Formula; System; Functional; Remark; Result
CH3/Ru(10-11) adsorption system; -; RPBE//rev-vdW-DF2; the same calculation in rev-vdW-DF2 missed its lab check; "ΔE_ads (negative for stable adsorption) -1.96 eV; ΔE_f [CH4(g)/H2(g) reference] 0.42 eV"
EtSH adsorbed on hydroxylated wurtzite ZnO(0001), with 5.6 bridging OH per nm²; adsorbed as the whole molecule, 0.92 per square nanometre; rev-vdW-DF2//r2SCAN+rVV10; "not checked against measurements; the slab has an unscreened polarization field; at best metastable, as a reacted form is lower in r2SCAN+rVV10; a bond of the surface opens"; binding energy to the surface (negative if bound) -0.58 eV
ClF3 adsorbed on α-cristobalite SiO2(101) with 2.4 OSiMe3 and 2.4 OH per nm²; coverage 0.61 per nm², intact; rev-vdW-DF2//r2SCAN+rVV10; "not checked against measurements; distant slab atoms move, so it may depend on the cell's size; one of several forms of this termination; at best metastable, as a reacted form is lower in r2SCAN+rVV10"; binding energy to the surface (negative if bound) -0.66 eV
HBr(ads) on a-HfO2, OH site density 6.7 /nm²; adsorbed as the whole molecule, 0.84 per square nanometre; rev-vdW-DF2//r2SCAN+rVV10; "not checked against measurements; one small patch, and a learned potential made the glass; at best metastable, as a reacted form is lower in r2SCAN+rVV10"; binding energy to the surface (negative if bound) -0.36 eV
SiCl4 adsorbed on bare anatase TiO2(001); coverage 0.78 per nm², intact; rev-vdW-DF2//r2SCAN+rVV10; "not checked against measurements; the real surface's reconstruction is left out; at best metastable, as a reacted form is lower in r2SCAN+rVV10"; binding energy to the surface (negative if bound) -1.62 eV
aniline adsorbed on Si(100)-(2×1), with one Cl on each dimer atom; coverage 0.85 per nm², intact; RPA+rSE@PBEsol//r2SCAN+rVV10; not checked against measurements; binding energy to the surface (negative if bound) -0.37 eV
atomic H adsorbed on 4H-SiC(0001), with one OH on each top Si atom; θ = 1.02 nm⁻²; r2SCAN+rVV10; "not checked against measurements; an idealized termination"; "binding energy to the surface (negative if bound) -0.06 eV; adsorption energy with respect to 1/2 H2(g) 2.27 eV"
CHF3(ads) on a-InGaZnO4, OH site density 6.9 /nm²; adsorbed as the whole molecule, 0.86 per square nanometre; r2SCAN+rVV10; "not checked against measurements; one small patch, and a learned potential made the glass; the surface is metastable, as it has a lower form"; binding energy to the surface (negative if bound) -0.51 eV
P(OEt)3 adsorbed on hydroxylated α-Al2O3(0001), with 15.3 bridging OH per nm²; adsorbed as the whole molecule, 0.73 per square nanometre; r2SCAN+rVV10; not checked against measurements; binding energy to the surface (negative if bound) -1.05 eV
aniline adsorbed on bare monoclinic ZrO2(-111); adsorbed as the whole molecule, 0.75 per square nanometre; RPA@PBEsol//r2SCAN+rVV10; not checked against measurements; binding energy to the surface (negative if bound) -1.56 eV
NH adsorbed on bare Mo(110); coverage 0.89 per nm², intact; vdW-DF2; the same calculation in r2SCAN+rVV10 missed its lab check; binding energy to the surface (negative if bound) -5.40 eV
acetic acid adsorbed on amorphous Si3N4 with 4.3 NH2 and 4.3 NH per nm²; adsorbed as the whole molecule, 0.86 per square nanometre; CCSD(T)-corrected RPA+rSE//r2SCAN+rVV10; "not checked against measurements; one small patch, and a learned potential made the glass; the surface is metastable, as it has a lower form"; binding energy to the surface (negative if bound) -0.84 eV
SiI4 adsorbed on the Si-terminated Mo5Si3(110) surface; -; rev-vdW-DF2; this method missed its lab check; "ΔE_ads (negative for stable adsorption) -2.72 eV; formation energy relative to HI(g), SiH4(g) and H2(g) -5.38 eV"
Si-terminated C49-TiSi2(021) slab (cell edges a < c < b) with adsorbed SiF4; -; RPBE//rev-vdW-DF2; the same calculation in rev-vdW-DF2 missed its lab check; "ΔE_ads (negative for stable adsorption) 0.06 eV; formation energy relative to HF(g), SiH4(g) and H2(g) -4.57 eV"
N2 on an unpassivated Ge(100) wafer surface, p(2×2) with buckled dimers; adsorbed as the whole molecule, 0.78 per square nanometre; RPBE-D3//r2SCAN+rVV10; the same calculation in r2SCAN+rVV10 missed its lab check; binding energy to the surface (negative if bound) -0.12 eV
SiCl2I2 adsorbed on Si-terminated TiSi(210) (axes b < c < a); -; optB88-vdW//rev-vdW-DF2; "the same calculation in rev-vdW-DF2 missed its lab check; an adsorbate has partly split; some starts fell apart, so it may be short-lived"; "ΔE_ads (negative for stable adsorption) -2.13 eV; E_form using HCl, SiH4, HI and H2 gases as references -5.08 eV"
MoF6 adsorbed on TiN(111), with a full layer of NH in the places of the next N; coverage 1.08 per nm², intact; vdW-DF2; "not checked against measurements; an idealized termination"; binding energy to the surface (negative if bound) -1.99 eV
F(ads) on Ir(211); -; rev-vdW-DF2; this method missed its lab check; "ΔE_ads (negative for stable adsorption) -4.25 eV; ΔE_f [HF(g)/H2(g) reference] -0.36 eV"
C2H4 adsorbed on a free monolayer of MoS2, with one top S in 16 missing; coverage 0.72 per nm², intact; r2SCAN+rVV10; not checked against measurements; binding energy to the surface (negative if bound) -0.25 eV
adsorbed NH2 on bare Cu(100); adsorbed as the whole molecule, 0.99 per square nanometre; RPA@PBEsol//r2SCAN+rVV10; -; binding energy to the surface (negative if bound) -2.58 eV
HF adsorbed on hydroxylated bixbyite In2O3(111) with 3.4 × 10¹⁴ bridging OH per cm²; adsorbed as the whole molecule, 0.56 per square nanometre; rev-vdW-DF2//r2SCAN+rVV10; "not checked against measurements; at best metastable, as a reacted form is lower in r2SCAN+rVV10"; binding energy to the surface (negative if bound) -0.93 eV
Al(CH3CH(CH2)CH3)Br2 adspecies on the (111) surface of Al/Sc-terminated Al3Sc; -; rev-vdW-DF2; this method missed its lab check; "ΔE_ads (negative for stable adsorption) -2.12 eV; ΔE_f [Al(s), HBr(g), CH4(g), H2(g) reference] -1.72 eV"
C2H4 adsorbed on Rh(111); -; optB88-vdW//rev-vdW-DF2; the same calculation in rev-vdW-DF2 missed its lab check; "ΔE_ads (negative for stable adsorption) -1.23 eV; ΔE_f [CH4(g)/H2(g) reference] 1.09 eV"
cyclo[C(CHCH3)CHCHCHCH] adsorbed on Al/Ni-terminated NiAl(110) precovered with 2.1 I per nm²; supercell area of 0.94 nm²; rev-vdW-DF2; this method missed its lab check on clean surfaces; "ΔE_ads (negative for stable adsorption) -1.47 eV; adsorption energy penalty vs. the clean surface (positive = weaker binding) -0.13 eV"